{"formula": "bixbyite In2O3", "sg": "Ia-3", "case": "Ga on In's site next to Mo on In's site, charge +2, spin 1/2, on the In site with 6 O at a mean 2.19 Å and the In site with 6 O at a mean 2.19 Å, about C1 symmetry, nucleus: In with 6 O at 2.14 to 2.34 Å, 3.39 Å from the atom with the most spin", "xc": "HSE06", "remark": "the isotropic part lacks core polarization", "indium-115 isotropic HFC constant [MHz]": 59.9, "anisotropic ¹¹⁵In hyperfine interaction constant b (A∥ = a + 2b) [MHz]": 0.99}
{"formula": "ZB indium phosphide", "case": "Si_In–v_In, charge -1, spin 1/2, about C1 symmetry, nucleus: In with 4 P at 2.55 to 2.57 Å, 2.56 Å from the atom with the most spin", "xc": "DD-PBE0 on HSE06 geometries", "remark": "the isotropic part lacks core polarization", "indium-115 isotropic HFC constant [MHz]": -82.5, "anisotropic ¹¹⁵In hyperfine interaction constant b (A∥ = a + 2b) [MHz]": -1.75}